DFT results

EuCu2Ga3 (No. 191) by r²SCAN → Eu 5d orbital occupancy per atom 1.9, europium 5d band centre (filled states only, Fermi level at zero) -3.05 eV, Eu 4f orbital occupancy per atom 6.8, europium 4f band centre (filled states only, Fermi level at zero) -0.34 eV, Cu 3d orbital occupancy per atom 9.7, copper 3d band centre (filled states only, Fermi level at zero) -3.53 eV
Sr6AsN2I3 (No. 12) by r²SCAN+rVV10 → I 5p orbital occupancy per atom 5.7, iodine 5p band centre (filled states only, valence band top at zero) -3.50 eV